Computed values

BLYP gives hexagonal CdPdSr [P-6m2] an atomic volume of 28.8 Å³ per atom.

HSE06 hybrid DFT gives monoclinic Ti3ZrN4O2 [Cm] a calculated bandgap of 1.38 eV.

DFT (PBEsol) predicts that rhombohedral MnMgO3 [R-3] (remark: not the ground state) has a lowest zone-center optical phonon frequency (negative if imaginary) of 246.7 cm⁻¹.

MACE-MPA-0 (machine-learned potential) predicts that monoclinic Pb4Sr2Te5S [C2/m] has a heat of formation of -0.89 eV per atom.

rVV10+SOC predicts that trigonal Re4S5Se3 [P3m1] (on the lattice of W4S5Se3) (remark: doubtful) has a calculated bandgap of 0.00 eV.

DFT (PBEsol) gives orthorhombic Cu2SiSe3 [Cmc2_1] (remark: doubtful) a ⟨ε∞⟩ of 11.91, a mean phonon thermal conductivity κph at a temperature of 300 K of 4.666 W m-1 K-1, an average κL at 300 K (isotopically pure) of 4.716 W m-1 K-1 and a polarization-averaged long-wavelength refractive index of 3.451.

rVV10 predicts that trigonal Zr3HfSe6Te2 [P3m1] (+1.5% biaxial strain in the (0001) plane, other dimensions held) (remark: without LO-TO splitting) has a highest phonon wavenumber at q = 0 (without LO–TO splitting) of 232 cm⁻¹.

rVV10 predicts that monoclinic Y2LaF3At6 [Cm] has an orientationally averaged effective hole mass (harmonic average) of 0.454 m_0, a G_VRH of 13.62 GPa, a Young's modulus (Voigt–Reuss–Hill average) of 35.57 GPa, a maximum zone-centre vibrational frequency of the computational cell of 263.0 cm⁻¹, an E_mix (ref. LaFAt2 and YFAt2, both R3m) of 4.429 meV atom⁻¹ and a VRH Poisson's ratio of 0.305.